[transition-state theory on rev-vdW-DF2//r2SCAN+rVV10] (100) silicon with a 2×1 dimer reconstruction and every dimer atom singly H-terminated, etch step (*Si)2(*SiH)Si(NH2) + HF(g) → (*Si)2SiF(NH2) + *SiH2 (HF breaking the Si-Si dimer bond), supercell cross-section 1.18 nm² (remark: r2SCAN+rVV10 missed its lab check on barriers): log10 of the reaction rate per free site in s⁻¹ from the gas phase at 1 Torr and 25 °C = -12.2, log10 of the reaction rate per free site in s⁻¹ from the gas phase at 1 Torr and 250 °C = -5.7, log10 of the reaction rate per free site in s⁻¹ from the gas phase at 1 Torr and 600 °C = -2.1, log₁₀ of the surface reaction rate constant k (s⁻¹) from the adsorbed state at 25 °C = -10.2, log₁₀ of the surface reaction rate constant k (s⁻¹) from the adsorbed state at 250 °C = -0.1, log₁₀ of the surface reaction rate constant k (s⁻¹) from the adsorbed state at 600 °C = 5.4